Computed values

Compound & Symmetry & System & Functional & Calculated smallest direct gap [eV] \\
\hline
C2H3AgClN & P2_1/m & under 6 GPa & HSE06+D3(BJ) & 4.068 \\
AlCuSTe & Cc & (001) biaxial strain, ε∥ = +3%, ε⊥ = 0 & AM05 & 0.988 \\